Fe-Co-Pd compound Fe₂Co₂Pd (I4mm, No. 107) | MACE-MPA-0 (machine-learned potential) (remark: doubtful: it relaxed to a cell whose proportions differ from the given one's by over 8%) | bulk modulus: 177 GPa
marcasite-type As₂Os | PBEsol | Hill-averaged shear modulus G_H: 127.7 GPa | modulus of elasticity (Hill average): 311.9 GPa | Hill-averaged Poisson ratio: 0.221 | speed of sound (longitudinal, polycrystalline): 5.652 km/s | shear sound speed (polycrystalline): 3.383 km/s
CSi₅ (I4̄m2, No. 119) | MEAM (force field) | volume per atom: 16.8 A^3/atom
Mn-Fe-Pt compound MnFePt₆ (P4/mmm, No. 123) | r2SCAN+rVV10 | net magnetic moment μ: 1.18 Bohr magnetons per atom
BGaSbTi₆ (P6̄, No. 174), under 16 GPa pressure | r2SCAN | N(E) within ~0.2 eV of E_F: 0.535 states/eV per atom
ordered InTe₀.₅Se₀.₅, two-dimensional (2D) nanosheet | HSE06@PBE (remark: doubtful) | ionisation energy: 6.07 eV
AgAuCuSn (P3m1), -3% biaxial strain in the (0001) plane, other dimensions held | r2SCAN | N(E) within ~0.2 eV of E_F: 0.370 states/eV per atom | mean magnitude of the group velocity on the Fermi surface: 9.710 10⁵ m/s | average in-plane normal stress (+ tensile, − compressive): -6.670 GPa
magnesium zinc indium oxide (MgZnIn₄O₈) (F4̄3m, No. 216) | vdW-DF-cx | computed minimum direct band gap: 1.450 eV
AlBiFe2O6 (R3), at 3 GPa | PBEsol | net magnetic moment μ: 0.00 Bohr magnetons per atom
AuBr, sheet, +2% biaxial strain in its plane | r2SCAN (remark: without LO-TO splitting) | highest optical phonon frequency at Γ: 240 cm^-1
Ca-La compound Ca₇La (P6̄m2, No. 187), biaxially strained by -1% in the (0001) plane | WC | volume per atom: 38.3 A^3/atom
bismuth sulfide (Bi₂S₃) (R3̄m, No. 166), biaxially strained by -0.75% in the (0001) plane | GW (G₀W₀@PBE) | computed minimum direct band gap: 1.143 eV; vs measured: Bi2S3 (Pnma): smallest direct gap = 1.7 eV (electrodeposited film)